Computed values

amorphous Al₂O₃ with 7.2×10¹⁴ OH/cm², isopropoxodimethylaluminium adsorbed on a full inhibitor layer of aniline (bound by aniline + OH* → C6H6N* + H2O; 4.5 per nm²), lateral cell area 1.11 nm², under 10 Pa of gas; transition-state theory on HSE06-D3(BJ)//r²SCAN+rVV10 (remark: not checked against measurements; one patch of a glass that a learned potential made; the slab has a lower form; with estimated vibrations); log10 of the equilibrium fractional coverage by the intact molecule, ignoring reactions (250 °C) -9.0
Si(100)-(2×1) with Cl-Si-Si-Cl surface dimers (one Cl per dimer atom), tricarbonyl(2,3-dimethylbutadiene)ruthenium adsorbed, lateral cell area 1.18 nm², under 10 Pa of gas; transition-state theory on rev-vdW-DF2//r²SCAN+rVV10 (remark: not checked against measurements); log10 of the equilibrium fractional coverage by the intact molecule, ignoring reactions (250 °C) -10.2